Calculated properties

crystal	case	method	remark	enthalpy at 298 K relative to the separated reactants [kJ/mol]
exit-channel complex of the gas-phase HfCl$_{4}$ + Ga(CH$_{3}$)$_{3}$ → Hf(CH$_{3}$)Cl$_{3}$ + Ga(CH$_{3}$)$_{2}$Cl ligand exchange	total electron spin 0	ωB97M-V//ωB97X-D3(BJ)	not checked against measurements	-51.2
pre-reaction complex of the gas-phase ligand exchange HfHF$_{3}$ + AlH$_{3}$ → HfH$_{2}$F$_{2}$ + AlH$_{2}$F	total electron spin 0	PBE0-D3(BJ)//ωB97X-D3(BJ)	not checked against measurements	-141.8
exit-channel complex of the gas-phase Rh(CH$_{3}$)$_{3}$F$_{3}$ + Al(CH$_{3}$)$_{3}$ → Rh(CH$_{3}$)$_{4}$F$_{2}$ + Al(CH$_{3}$)$_{2}$F ligand exchange	multiplicity = 2	PW6B95-D3(BJ)//ωB97X-D3(BJ)	not checked against measurements; a species has a lower, rearranged form	-339.8
reactant complex of the gas-phase reaction Mo(MeCp)(CO)(NO) + Si(CH3)(OSiH3)3 → Mo(Si(OSiH3)3)(MeCp)(CH3)(CO)(NO)	singlet; second reactant: a molecular model of a methyl; surface modeled: a low-k organosilicate	PW6B95-D3(BJ)//ωB97X-D3(BJ)	not checked against measurements	-171.4
the product complex of the gas-phase protolysis Sn(N(CH3)2)4 + CH3OH → Sn(N(CH3)2)3(CH3O) + HN(CH3)2	singlet	r2SCAN-D4//ωB97X-D3(BJ)	not checked against measurements	-72.9
intermediate of the gas-phase ligand exchange Cu(dmap)2 + AlH(CH3)2 → CuH(dmap) + Al(dmap)(CH3)2	doublet, with both the old and the new bonds; dmap: 1-dimethylamino-2-propoxide	r2SCAN-D4//ωB97X-D3(BJ)	not checked against measurements	-180.0
product complex of the gas-phase abstraction Ti(CH3CH(CH3)O)4 + OH → Ti(CH3CH(CH2)O)(CH3CH(CH3)O)3 + H2O	multiplicity = 2	r2SCAN-D4//ωB97X-D3(BJ)	not checked against measurements	-97.4
intermediate formed when RhCl(CO)$_{2}$ undergoes gas-phase ligand exchange with BBr$_{3}$ to yield RhBr(CO)$_{2}$ and BBr$_{2}$Cl	singlet state, old and new bonds both present	r2SCAN-D4//ωB97X-D3(BJ)	not checked against measurements	-109.9
exit-channel complex of the gas-phase Nb(CH$_{3}$)$_{3}$F$_{2}$ + Al(CH$_{3}$)$_{3}$ → Nb(CH$_{3}$)$_{4}$F + Al(CH$_{3}$)$_{2}$F ligand exchange	total electron spin 0	ωB97M-V//ωB97X-D3(BJ)	not checked against measurements	-85.9
the product complex of the gas-phase abstraction Nb(CH3)3Cl2 + NH2 → Nb(CH2)(CH3)2Cl2 + NH3	doublet	r2SCAN-D4//ωB97X-D3(BJ)	not checked against measurements	-79.2
product complex of the gas-phase protolysis Ru(Me-amd)2(CO)2 + (CH3)2NNH2 → Ru(CH3N(CH3)NH)(Me-amd)(CO)2 + HMe-amd	singlet; HMe-amd: N,N'-dimethylacetamidine, Me-amd: N,N'-dimethylacetamidinate	r2SCAN-D4//ωB97X-D3(BJ)	not checked against measurements	-35.8
exit-channel complex of the gas-phase MoO$_{2}$F$_{2}$ + SiH(CH$_{3}$)$_{3}$ → MoH(O)$_{2}$F + SiF(CH$_{3}$)$_{3}$ ligand exchange	total electron spin 0	PBE0-D3(BJ)//ωB97X-D3(BJ)	not checked against measurements	-59.1
product complex of the gas-phase abstraction Mo((CH3)3CN)2Cl2 + H → Mo((CH3)3CN)2Cl + HCl	multiplicity = 2	ωB97M-V//ωB97X-D3(BJ)	not checked against measurements	-64.9
the reactant complex of the gas-phase protolysis Nb(CH3O)5 + HCl → Nb(CH3O)4Cl + CH3OH	singlet	ωB97M-V//ωB97X-D3(BJ)	not checked against measurements	-29.2
W(OH)F5···H2O precursor complex on the gas-phase protolysis pathway to W(OH)2F4 + HF	singlet state	PW6B95-D3(BJ)//ωB97X-D3(BJ)	not checked against measurements	-42.7
the reactant complex of the gas-phase protolysis TaBr2F3 + HF → TaBrF4 + HBr	singlet	ωB97M-V//ωB97X-D3(BJ)	not checked against measurements	-36.5